Calculated properties

r2SCAN gives orthorhombic tellurium trioxide (TeO3) (No. 62) (at a temperature of 300 K) a 50% thermal conductivity accumulation frequency of 107 1/cm and a 90% thermal conductivity accumulation frequency of 171 1/cm.

r2SCAN predicts that ScAlIrO6 (P-31c) (at 600 K) has a 50% thermal conductivity accumulation frequency of 74 1/cm and a 90% thermal conductivity accumulation frequency of 202 1/cm.

r2SCAN predicts that Tb3GaO6 (Cmc21) (at 600 K) has a 50% thermal conductivity accumulation frequency of 53 1/cm and a 90% thermal conductivity accumulation frequency of 149 1/cm.

r2SCAN predicts that Ca3WO6 (R-3) (at 600 K) has a 50% thermal conductivity accumulation frequency of 59 1/cm and a 90% thermal conductivity accumulation frequency of 171 1/cm.

r2SCAN+rVV10 predicts that trigonal AlSiS3 (No. 162) (at a temperature of 300 K) has a 50% thermal conductivity accumulation frequency of 82 1/cm and a 90% thermal conductivity accumulation frequency of 163 1/cm.

r2SCAN predicts that orthorhombic BaGd2ZnO5 (No. 62) (at a temperature of 600 K) has a 50% thermal conductivity accumulation frequency of 48 1/cm and a 90% thermal conductivity accumulation frequency of 202 1/cm.

r2SCAN predicts that rhombohedral Sr3AgBiO6 (No. 167) (at a temperature of 300 K) has a 50% thermal conductivity accumulation frequency of 44 1/cm and a 90% thermal conductivity accumulation frequency of 181 1/cm.

r2SCAN predicts that orthorhombic lithium magnesium nitride (at a temperature of 600 K) has a 50% thermal conductivity accumulation frequency of 134 1/cm and a 90% thermal conductivity accumulation frequency of 331 1/cm.

r2SCAN gives NaLa2OsO6 (P21/c) (at 300 K) a 50% thermal conductivity accumulation frequency of 47 1/cm and a 90% thermal conductivity accumulation frequency of 115 1/cm.

r2SCAN+rVV10 gives monoclinic AgCuIn2Te2Se2 (No. 5) (at a temperature of 300 K) a 50% thermal conductivity accumulation frequency of 22 1/cm and a 90% thermal conductivity accumulation frequency of 68 1/cm.

r2SCAN+U gives orthorhombic chromium uranate (CrUO4) (No. 60) (at a temperature of 300 K) a 50% thermal conductivity accumulation frequency of 65 1/cm and a 90% thermal conductivity accumulation frequency of 174 1/cm.

r2SCAN gives hexagonal Nd3CuSiS7 (No. 173) (at a temperature of 600 K) a 50% thermal conductivity accumulation frequency of 41 1/cm and a 90% thermal conductivity accumulation frequency of 103 1/cm.

r2SCAN+U predicts that tetragonal BaMn2V2O8 (No. 142) (at a temperature of 300 K) has a 50% thermal conductivity accumulation frequency of 49 1/cm and a 90% thermal conductivity accumulation frequency of 193 1/cm.

r2SCAN predicts that rhombohedral ordered Ga0.5Al0.5BO3 (No. 148) (at a temperature of 600 K) has a 50% thermal conductivity accumulation frequency of 136 1/cm and a 90% thermal conductivity accumulation frequency of 389 1/cm.

r2SCAN predicts that hexagonal LuTa7O19 (No. 188) (at a temperature of 300 K) has a 50% thermal conductivity accumulation frequency of 72 1/cm and a 90% thermal conductivity accumulation frequency of 301 1/cm.

r2SCAN gives monoclinic Zn2MoO4(SeO3) (No. 4) (at a temperature of 300 K) a 50% thermal conductivity accumulation frequency of 36 1/cm and a 90% thermal conductivity accumulation frequency of 159 1/cm.